First-principles data

r2SCAN meta-GGA predicts that a V_Al^0 center in Al1 In1 Nb6 (#200) (32-site supercell) has a density of electronic states g(E) within roughly 0.4 eV on either side of the Fermi level of 1.159 states/eV per atom. rev-vdW-DF2 gives a Mo_Ti^0 center in Mo1 Te4 Ti1 (#187) (24-atom simulation cell, +1.5% equibiaxial strain parallel to (0001)) a density of electronic states g(E) within roughly 0.4 eV on either side of the Fermi level of 0.449 states/eV per atom. DFT (PBEsol) gives Cu substituting for Pt in ZrPtSi2 (Pmn21) (1 in 8) a density of electronic states g(E) within roughly 0.4 eV on either side of the Fermi level of 0.337 states/eV per atom. DFT (PBEsol) gives a neutral Sn interstitial in GeSi2C2Sn (P3m1) (24-atom cell) (remark: doubtful) a density of electronic states g(E) within roughly 0.4 eV on either side of the Fermi level of 0.171 states/eV per atom. DFT (PBE) gives In substituting for Ir in IrO2 (P42/mnm) (1 in 8) a density of electronic states g(E) within roughly 0.4 eV on either side of the Fermi level of 0.471 states/eV per atom. RPBE gives Al4 Co1 Cu2 Ir1 (#35) a density of electronic states g(E) within roughly 0.4 eV on either side of the Fermi level of 0.110 states/eV per atom. DFT (PBE) gives a V_N^0 center (next to 1 Hf and 5 Ti) in Hf1 N3 Ti2 (#139) (30-site supercell) a density of electronic states g(E) within roughly 0.4 eV on either side of the Fermi level of 0.430 states/eV per atom. optB88-vdW gives a V_W^0 center (site 3 of 3) in Se8 Ta1 W3 (#25) (24-site supercell) a density of electronic states g(E) within roughly 0.4 eV on either side of the Fermi level of 0.271 states/eV per atom. DFT (PBEsol) gives a Ta_Si^0 center (next to 5 Si, 2 Ta and 3 W) in Si4 Ta1 W1 (#65) (36-site supercell) a density of electronic states g(E) within roughly 0.4 eV on either side of the Fermi level of 0.286 states/eV per atom. RPBE gives a Si_Al center (site 2 of 4) in Al4 C5 Hf1 Zr1 (#8) (1-in-12 replacement) a density of electronic states g(E) within roughly 0.4 eV on either side of the Fermi level of 0.091 states/eV per atom. revPBE+D3(BJ) gives Ag substituting for Li (13-fold site) in Li2Si (R-3m) (25% Ag) a density of electronic states g(E) within roughly 0.4 eV on either side of the Fermi level of 0.191 states/eV per atom. DFT (PBEsol) predicts that a neutral N vacancy in NbMoN2 (P-6m2) (48-atom cell) has a density of electronic states g(E) within roughly 0.4 eV on either side of the Fermi level of 0.426 states/eV per atom. DFT (PBEsol) predicts that a N_i^0 center in hcp Hf (36-site supercell) has a density of electronic states g(E) within roughly 0.4 eV on either side of the Fermi level of 0.824 states/eV per atom. DFT (PBEsol) gives Hf2 I1 Mg1 N3 (#123) a density of electronic states g(E) within roughly 0.4 eV on either side of the Fermi level of 0.187 states/eV per atom. r2SCAN meta-GGA predicts that a P_N center (site 2 of 4) in Hf1 N2 Zr1 (#187) (12.5% P doping) has a density of electronic states g(E) within roughly 0.4 eV on either side of the Fermi level of 0.248 states/eV per atom. r2SCAN meta-GGA gives C1 N2 Zr3 (#2) a density of electronic states g(E) within roughly 0.4 eV on either side of the Fermi level of 0.271 states/eV per atom. r²SCAN+D3(BJ) gives a Cd_Ag center (site 3 of 4) in Ag1 Al1 Te2 (#6) (12.5% Cd doping) a density of electronic states g(E) within roughly 0.4 eV on either side of the Fermi level of 0.438 states/eV per atom. r²SCAN+rVV10 gives As1 Ga3 P1 Sb1 (#156) a density of electronic states g(E) within roughly 0.4 eV on either side of the Fermi level of 0.027 states/eV per atom. r2SCAN meta-GGA predicts that a Cr_Fe center in Fe1 Pd4 (#166) (25% Cr doping) has a density of electronic states g(E) within roughly 0.4 eV on either side of the Fermi level of 1.020 states/eV per atom, a spin polarization near the Fermi level of -25.96 %, a total spin moment per cell of 17.45 Bohr magnetons and a highest spin magnetic moment among all atomic sites of 3.348 Bohr magnetons. SCAN gives Pt (remark: doubtful) a density of electronic states g(E) within roughly 0.4 eV on either side of the Fermi level of 1.381 states/eV per atom. DFT (PBE) gives a Br_S center (8-fold site) in Cu4 K1 S3 (#123) (1-in-12 replacement) (remark: doubtful) a density of electronic states g(E) within roughly 0.4 eV on either side of the Fermi level of 0.335 states/eV per atom. DFT (PBEsol) gives H2 Mg1 Ni1 (#123) (+1% biaxial strain in the (001) plane, indexed on the ordered cell) a density of electronic states g(E) within roughly 0.4 eV on either side of the Fermi level of 0.172 states/eV per atom. vdW-DF gives a Hf_Sc center in Sc (#225) (1-in-27 replacement) a density of electronic states g(E) within roughly 0.4 eV on either side of the Fermi level of 1.847 states/eV per atom. DFT (PBEsol) predicts that WTiSe4 (P-6m2) has a density of electronic states g(E) within roughly 0.4 eV on either side of the Fermi level of 0.332 states/eV per atom.